First-principles data

HSE06+BSE predicts that C3ClN in P21/m has an Eb (lowest direct exciton) of 2.948 eV and a photon energy of the first optically allowed exciton resonance of 4.353 eV.

Experimentally, unstrained SiO2 (tridymite, Cc) has a refractive index of 1.47 (at 589 nm, average over directions). Experimentally, unstrained SiO2 (α-quartz, P3121) has an exciton binding energy of 0.6 eV (single crystal, approximate, absorption edge minus first exciton peak). HSE06+BSE gives silica in #9 (+4.5% shear strain between [010] and [001]) an Eb (lowest direct exciton) of 1.373 eV and a real part of the complex refractive index at 589 nm with excitonic effects of 1.535.

HSE06+BSE predicts that MgAg2C2O6 in #147 has an Eb (lowest direct exciton) of 1.175 eV, a photon energy of the first optically allowed exciton resonance of 3.146 eV and a real part of the complex refractive index at 589 nm with excitonic effects of 1.830.

HSE06+BSE gives Ge3AsO4F3 in #146 (at 4 GPa) an Eb (lowest direct exciton) of 0.689 eV, a photon energy of the first optically allowed exciton resonance of 4.172 eV and a real part of the complex refractive index at 589 nm with excitonic effects of 2.166.

HSE06+BSE gives C8H20AuF6N4P in #12 (at 4 GPa) an Eb (lowest direct exciton) of 1.188 eV, a photon energy of the first optically allowed exciton resonance of 3.590 eV and a real part of the complex refractive index at 589 nm with excitonic effects of 1.772.

G0W0+BSE predicts that Li8SnPbO8 in #38 (on the lattice of Li8SnGeO8) has an Eb (lowest direct exciton) of 1.061 eV, a photon energy of the first optically allowed exciton resonance of 3.259 eV and a real part of the complex refractive index at 589 nm with excitonic effects of 1.914.

HSE06+BSE predicts that K3TeO3F3 in #146 (-3% biaxial strain in the (0001) plane) has an Eb (lowest direct exciton) of 2.587 eV and a photon energy of the first optically allowed exciton resonance of 3.184 eV.

HSE06+BSE gives Si2CN4 in #41 (-3% biaxial strain in the (010) plane) an Eb (lowest direct exciton) of 1.241 eV and a real part of the complex refractive index at 589 nm with excitonic effects of 1.883.

G0W0+BSE gives C6H4F8N2O6 in #2 (-0.8% biaxial strain in the (100) plane) an Eb (lowest direct exciton) of 5.239 eV, a photon energy of the first optically allowed exciton resonance of 7.108 eV and a real part of the complex refractive index at 589 nm with excitonic effects of 1.470.

Experimentally, BaSnO3 (cubic perovskite, Pm-3m) has a refractive index of 2.2 (single crystal, at 400 nm). HSE06+BSE predicts that barium stannate in #11 has an Eb (lowest direct exciton) of 0.856 eV, a photon energy of the first optically allowed exciton resonance of 3.448 eV and a real part of the complex refractive index at 589 nm with excitonic effects of 1.935.

HSE06+BSE gives C2H12Ga2N2 in #14 an Eb (lowest direct exciton) of 1.167 eV, a photon energy of the first optically allowed exciton resonance of 5.014 eV and a real part of the complex refractive index at 589 nm with excitonic effects of 1.815.

HSE06+BSE gives CaN6 in #70 an Eb (lowest direct exciton) of 1.806 eV and a real part of the complex refractive index at 589 nm with excitonic effects of 1.856.

HSE06+BSE predicts that CaZrNb2O8 in #119 has an Eb (lowest direct exciton) of 0.473 eV, a reflectance (589 nm) of 13.43 % and a n(589 nm) of 2.157.

HSE06+BSE predicts that Li5AgO4 in C2/m has an Eb (lowest direct exciton) of 1.817 eV.

HSE06+BSE gives BaSr2AlO4F in #140 (-0.8% biaxial strain in the (110) plane) an Eb (lowest direct exciton) of 0.716 eV and a real part of the complex refractive index at 589 nm with excitonic effects of 1.904.

Experiment gives KAgC2N2 (P-31c) a refractive index of 1.63 (at 589 nm, along c, 298 K). HSE06+BSE predicts that KAgC2N2 in R-3m has an Eb (lowest direct exciton) of 1.888 eV, a photon energy of the first optically allowed exciton resonance of 3.147 eV and a real part of the complex refractive index at 589 nm with excitonic effects of 1.737.